DFT-PBEsol run on ordered Sn0.625Si0.375 (space group P-43m) finished: Vickers hardness (empirical estimate) = 4.754 GPa, longitudinal speed of sound in a polycrystal = 4.450 km/s, transverse speed of sound in a polycrystal = 2.538 km/s, elastic Debye temperature = 274.0 K